Crystal, Space group, Functional, Result
ZnNi₁₂Hf₃, P4/mmm, DFT-r2SCAN, magnetisation 0.067 T; spin polarisation at Fermi level -60 %
Pd₄NiW, C2/c, DFT-r2SCAN, magnetisation 0.068 T; spin polarisation at Fermi level -16 %
AlCeCO, R3̄m, DFT-r2SCAN, magnetisation 0.009 T; spin polarisation at Fermi level -24 %
Ni3Pt7, C2/m, DFT-r2SCAN, magnetisation 0.40 T; spin polarisation at Fermi level -30 %
NiInSe2, Cc, DFT-r2SCAN, magnetisation 0.12 T; spin polarisation at Fermi level -98 %
Mn₃K₂O₇, P1̄, r2SCAN+U, magnetisation 0.67 T
FeMoV₆, Cmmm, DFT-r2SCAN, magnetisation 0.016 T; spin polarisation at Fermi level -17 %
ReTl₂KCl₈, P2/m, r2SCAN+rVV10, magnetisation 0.068 T; spin polarisation at Fermi level 100 %
Fe₃NiLa₄O₁₂, P1̄, r2SCAN+U, magnetisation 0.29 T; spin polarisation at Fermi level 100 %
Ni₂BaF₆, P3̄1m, r2SCAN+U, magnetisation 0.34 T
Fe₂Sb₃Se, Pm, DFT-r2SCAN, magnetisation 0.007 T; spin polarisation at Fermi level -35 %
Pd₉FeSc₂, P4/mmm, DFT-r2SCAN, magnetisation 0.29 T; spin polarisation at Fermi level -22 %
VK₂Br₆, C2/m, r2SCAN+U+rVV10, magnetisation 0.044 T
Pu₂RbBr₅, I4/mcm, r2SCAN+U, magnetisation 0.54 T
Eu2PdH6, I4/mmm, DFT-r2SCAN, magnetisation 1.66 T; spin polarisation at Fermi level 84 %
ReAg₆F₁₂, R3̄, DFT-r2SCAN, magnetisation 0.040 T; spin polarisation at Fermi level 100 %
TaVFe4, F-43m, DFT-r2SCAN, magnetisation 0.85 T; spin polarisation at Fermi level -36 %
ZnCr₂Se₄O₁₂, Pc, r2SCAN+U, magnetisation 0.27 T
NpTlNaCl₆, P3̄1c, r2SCAN+U, magnetisation 0.12 T
Gd₃CeS₄, C2/m, DFT-r2SCAN, magnetisation 0.38 T; spin polarisation at Fermi level -10 %
GaIrFe₂, P4/mmm, DFT-r2SCAN, magnetisation 1.35 T; spin polarisation at Fermi level -60 %
CdCu₂Tl₃F₉, P3̄m1, DFT-r2SCAN, magnetisation 0.11 T; spin polarisation at Fermi level -100 %
Mn₆Si₂B, P6̄2m, DFT-r2SCAN, magnetisation 1.91 T; spin polarisation at Fermi level 0.0 %
NbFe₂S₃, P2₁/m, r2SCAN+rVV10, magnetisation 0.53 T; spin polarisation at Fermi level -46 %